{"formula": "solution-phase reaction H₂O₂ + Si(OH)₃(Ge(GeH₃)₃) → H₂O + Si(OH)₃(OGe(GeH₃)₃) (solvent: water)", "case": "undissociated solutes at 1 mol L⁻¹ in pure water, no explicit solvent molecules", "xc": "ωB97M-V/SMD//B3LYP-D4", "remark": "checked against only a few measurements", "reaction free energy at 25 °C [kJ/mol]": -451.0, "Δ_rE (electronic) [kJ/mol]": -466.8}
{"formula": "aq. reaction producing H₂O + SiF(OH)₂(OGeH₃) from H₂O₂ + SiF(OH)₂(GeH₃)", "case": "undissociated solutes at 1 mol L⁻¹ in pure water, no explicit solvent molecules", "xc": "ωB97M-V/C-PCM//B3LYP-D4", "remark": "checked against only a few measurements", "reaction free energy at 25 °C [kJ/mol]": -469.5}
{"formula": "aq. reaction producing GeF(OGeH₃)₃ + GeH₄ from HF + Ge(GeH₃)(OGeH₃)₃", "case": "undissociated solutes at 1 mol L⁻¹ in pure water, no explicit solvent molecules", "xc": "ωB97M-V/C-PCM//B3LYP-D4", "remark": "checked against only a few measurements", "reaction free energy at 25 °C [kJ/mol]": -38.7}
{"formula": "aq. reaction producing H₂SO₄ + Si(OH)₄ from S(O)₂(OH)(OOH) + SiH(OH)₃", "case": "undissociated solutes at 1 mol L⁻¹ in pure water, no explicit solvent molecules", "xc": "PBE0-D3(BJ)/SMD//B3LYP-D4", "remark": "checked against only a few measurements", "reaction free energy at 25 °C [kJ/mol]": -462.2}
{"formula": "aq. reaction producing SiH₂F(OH) + H₂ from HF + SiH₃(OH)", "case": "undissociated solutes at 1 mol L⁻¹ in pure water, no explicit solvent molecules", "xc": "PBE0-D3(BJ)/SMD//B3LYP-D4", "remark": "checked against only a few measurements; the continuum hydrates HF too weakly", "reaction free energy at 25 °C [kJ/mol]": -109.0}
{"formula": "aqueous-phase reaction between H₂O and SiF₃(OGa(OH)₂(H₂O)) producing SiF₃(OH) and Ga(OH)₃(H₂O)", "case": "undissociated solutes at 1 mol L⁻¹ in pure water, no explicit solvent molecules", "xc": "PBE0-D3(BJ)/SMD//B3LYP-D4", "remark": "checked against only a few measurements", "reaction free energy at 25 °C [kJ/mol]": 21.2}
{"formula": "aq. reaction producing Si(OH)₃(CH₃) + SiF₄ from HF + Si(OH)₃(CH₂SiF₃)", "case": "undissociated solutes at 1 mol L⁻¹ in pure water, no explicit solvent molecules", "xc": "ωB97M-V/C-PCM//B3LYP-D4", "remark": "checked against only a few measurements", "reaction free energy at 25 °C [kJ/mol]": -99.5}
{"formula": "aq. reaction producing HCl + Ge(OH)₃(OSiH₃) from HOCl + Ge(OH)₃(SiH₃)", "case": "undissociated solutes at 1 mol L⁻¹ in pure water, no explicit solvent molecules", "xc": "PBE0-D3(BJ)/SMD//B3LYP-D4", "remark": "checked against only a few measurements", "reaction free energy at 25 °C [kJ/mol]": -341.5}
{"formula": "the aqueous reaction H2O2 + SiF(OH)(GeH3)2 → H2O + SiF(OH)(GeH3)(OGeH3)", "case": "undissociated molecules at 1 mol/L in pure water, no explicit solvent", "xc": "r2SCAN-D4/SMD//B3LYP-D4", "remark": "checked against only a few measurements", "reaction free energy at 25 °C [kJ/mol]": -465.8}
{"formula": "aqueous exchange reaction with reactants H₃PO₄ + Si(OH)₃(OSi(OSiH₃)₃) and products Si(OH)₃(OP(O)(OH)₂) + Si(OH)(OSiH₃)₃", "case": "undissociated solutes at 1 mol L⁻¹ in pure water, no explicit solvent molecules", "xc": "r2SCAN-D4/SMD//B3LYP-D4", "remark": "checked against only a few measurements", "reaction free energy at 25 °C [kJ/mol]": 12.0}
{"formula": "aq. reaction producing Si(OH)₃(CH₂OH) + SiH₃(OH) from H₂O + Si(OH)₂(CH₂OH)(OSiH₃)", "case": "undissociated solutes at 1 mol L⁻¹ in pure water, no explicit solvent molecules", "xc": "r2SCAN-D4/SMD//B3LYP-D4", "remark": "checked against only a few measurements", "reaction free energy at 25 °C [kJ/mol]": 5.3}
{"formula": "Si(OCH₃)(OSiH₃)₃ + H₃PO₄ = Si(OCH₃)(OSiH₃)₂(OP(O)(OH)₂) + SiH₃(OH) (aqueous, forward reaction)", "case": "undissociated solutes at 1 mol L⁻¹ in pure water, no explicit solvent molecules", "xc": "ωB97M-V/SMD//B3LYP-D4", "remark": "checked against only a few measurements", "reaction free energy at 25 °C [kJ/mol]": 6.9, "Δ_rE (electronic) [kJ/mol]": 0.7}
{"formula": "aq. reaction producing BH₂(NH₂) + SiF₄ from SiF₃(NHBH₂) + HF", "case": "undissociated solutes at 1 mol L⁻¹ in pure water, no explicit solvent molecules", "xc": "ωB97M-V/SMD//B3LYP-D4", "remark": "checked against only a few measurements; the continuum hydrates HF too weakly", "reaction free energy at 25 °C [kJ/mol]": -66.9, "Δ_rE (electronic) [kJ/mol]": -65.3}
{"formula": "the aqueous reaction H2O2 + Sc(OH)2(OScF2(H2O))(H2O) → ScF2(OOH)(H2O) + Sc(OH)3(H2O)", "case": "undissociated molecules at 1 mol/L in pure water, no explicit solvent", "xc": "DLPNO-CCSD(T)/CBS//B3LYP-D4 plus ωB97M-V/SMD solvation", "remark": "checked against only a few measurements", "reaction free energy at 25 °C [kJ/mol]": 21.1}
{"formula": "aqueous-phase reaction between H₂O and Mo(O)₂(OH)(NHMo(O)₂(OH)) producing Mo(O)₂(OH)(NH₂) and Mo(O)₂(OH)₂", "case": "undissociated solutes at 1 mol L⁻¹ in pure water, no explicit solvent molecules", "xc": "r2SCAN-D4/SMD//B3LYP-D4", "remark": "checked against only a few measurements", "reaction free energy at 25 °C [kJ/mol]": -68.0}
{"formula": "aq. reaction producing SiF₄ + SiH(OH)₃ from HF + Si(OH)₃(SiF₃)", "case": "undissociated solutes at 1 mol L⁻¹ in pure water, no explicit solvent molecules", "xc": "r2SCAN-D4/SMD//B3LYP-D4", "remark": "checked against only a few measurements; the continuum hydrates HF too weakly", "reaction free energy at 25 °C [kJ/mol]": -146.6}
{"formula": "aqueous reaction between SiF₃(N(CH₃)₂) and HF yielding CH₃(NHCH₃) plus SiF₄", "case": "undissociated solutes at 1 mol L⁻¹ in pure water, no explicit solvent molecules", "xc": "DLPNO-CCSD(T)/CBS//B3LYP-D4 plus ωB97M-V/SMD solvation", "remark": "checked against only a few measurements; the continuum hydrates HF too weakly", "reaction free energy at 25 °C [kJ/mol]": -63.5}
{"formula": "aq. reaction producing PH₃ + AlBrCl₂(H₂O) from HBr + AlCl₂(PH₂)(H₂O)", "case": "undissociated solutes at 1 mol L⁻¹ in pure water, no explicit solvent molecules", "xc": "LC-ωPBE-D3(BJ)/SMD//B3LYP-D4", "remark": "checked against only a few measurements", "reaction free energy at 25 °C [kJ/mol]": -110.1}
{"formula": "aq. reaction producing PH₃ + AlBr(OH)₂(H₂O) from HBr + Al(OH)₂(PH₂)(H₂O)", "case": "undissociated solutes at 1 mol L⁻¹ in pure water, no explicit solvent molecules", "xc": "PBE0-D3(BJ)/SMD//B3LYP-D4", "remark": "checked against only a few measurements", "reaction free energy at 25 °C [kJ/mol]": -122.7}
{"formula": "aq. reaction producing Si(OH)(OCH₃)(OSiH₃)₂ + H₂O from Si(OH)(CH₃)(OSiH₃)₂ + H₂O₂", "case": "undissociated solutes at 1 mol L⁻¹ in pure water, no explicit solvent molecules", "xc": "DLPNO-CCSD(T)/CBS//B3LYP-D4 plus ωB97M-V/SMD solvation", "remark": "checked against only a few measurements", "reaction free energy at 25 °C [kJ/mol]": -332.2}
{"formula": "aq. reaction producing SiH₂(OH)(CH₃) + H₂O from SiH₃(CH₃) + H₂O₂", "case": "undissociated solutes at 1 mol L⁻¹ in pure water, no explicit solvent molecules", "xc": "LC-ωPBE-D3(BJ)/SMD//B3LYP-D4", "remark": "checked against only a few measurements", "reaction free energy at 25 °C [kJ/mol]": -423.5}
{"formula": "aq. reaction producing SiH₂(OH)(ONH₂) + AsH₃ from NH₂OH + SiH₂(OH)(AsH₂)", "case": "undissociated solutes at 1 mol L⁻¹ in pure water, no explicit solvent molecules", "xc": "ωB97M-V/SMD//B3LYP-D4", "remark": "checked against only a few measurements", "reaction free energy at 25 °C [kJ/mol]": -71.4, "Δ_rE (electronic) [kJ/mol]": -67.0}
{"formula": "aq. reaction producing HfF₃(OH) + Hf(OH)₄ from H₂O + Hf(OH)₃(OHfF₃)", "case": "undissociated solutes at 1 mol L⁻¹ in pure water, no explicit solvent molecules", "xc": "ωB97M-V/SMD//B3LYP-D4", "remark": "checked against only a few measurements", "reaction free energy at 25 °C [kJ/mol]": 10.1, "Δ_rE (electronic) [kJ/mol]": 38.2}
{"formula": "reaction H₂O + Sc(OH)₂(NHScF₂(H₂O))(H₂O) → Sc(OH)₂(NH₂)(H₂O) + ScF₂(OH)(H₂O) in water", "case": "undissociated solutes at 1 mol L⁻¹ in pure water, no explicit solvent molecules", "xc": "r2SCAN-D4/SMD//B3LYP-D4", "remark": "checked against only a few measurements", "reaction free energy at 25 °C [kJ/mol]": -49.2}